DFT results

According to r2SCAN+rVV10, W2S3Te (Pmc2_1) (-3.6% uniaxial strain along [100]) has a hole conductivity effective mass (directional harmonic mean) of 1.103 mₑ.

At the DFT (PBE) level, LaPbAlTiO6 (F-43m) shows a hole conductivity effective mass (directional harmonic mean) of 0.945 mₑ.

According to DFT (PBE), SnGeSiS6 (Cc) (-3% biaxial strain in the (001) plane, other dimensions held) (remark: doubtful) has a hole conductivity effective mass (directional harmonic mean) of 1.119 mₑ.

At the DFT (PBEsol) level, BST50 (Cm) (+4.5% shear strain between [100] and [010]) (remark: doubtful) shows a hole conductivity effective mass (directional harmonic mean) of 1.199 mₑ.

At the DFT (PBE) level, dilead molybdate (C2/m) (+1% uniaxial strain along [010]) shows a hole conductivity effective mass (directional harmonic mean) of 2.561 mₑ, an energy relative to the unstrained structure of 0.219 meV/atom and a uniaxial stress (tension positive) of 0.477 GPa.

At the r2SCAN meta-GGA level, CoMgCr4O8 (F-43m) (remark: not the ground state; doubtful) shows a hole conductivity effective mass (directional harmonic mean) of 3.091 mₑ.

At the vdW-DF-C09 level, CuAlGeSe4 (I-4) (+1% biaxial strain in the (100) plane) shows a hole conductivity effective mass (directional harmonic mean) of 0.285 mₑ.

According to DFT-LDA, thorium dioxide (Fm-3m) has a hole conductivity effective mass (directional harmonic mean) of 1.213 mₑ.

At the DFT (PBE) level, SnPbGeSi3N8 (Pm) (remark: doubtful) shows a hole conductivity effective mass (directional harmonic mean) of 1.735 mₑ.

According to DFT (PBEsol), β-lithium sulfate (-2.25% uniaxial strain along [010], other dimensions held) (remark: doubtful) has a hole conductivity effective mass (directional harmonic mean) of 5.594 mₑ.

At the RPBE level, KTlCl2 (P-3m1) shows a hole conductivity effective mass (directional harmonic mean) of 1.690 mₑ, a Voigt–Reuss–Hill shear modulus of 6.69 GPa, a polycrystalline Young's modulus (Hill) of 17.53 GPa, a second-order elastic constant C11 of 22.60 GPa and a second-order elastic constant C12 of 11.83 GPa.

At the GFN1-xTB (tight binding) level, WMo3S8 (Imm2) (+0.75% uniaxial strain along [100]) (remark: doubtful) shows a hole conductivity effective mass (directional harmonic mean) of 1.245 mₑ.